Calculated properties

compound & case & method & remark & gallium-69 contact hyperfine constant [MHz] & b(⁶⁹Ga) (axial hf term, A∥ = a + 2b) [MHz] \\
\hline
gallium nitride & Al–Mn complex (Al$_{\mathrm{Ga}}$–Mn$_{\mathrm{Ga}}$), charge -1, spin 5/2, about C1 symmetry, nucleus: Ga with 4 N at 1.90 to 1.96 Å, 3.2 Å from the atom with the most spin & r2SCAN on HSE06 geometries & the isotropic part lacks core polarization; in a test radical the isotropic part was over 25% off the all-electron value & 10.1 & 0.54 \\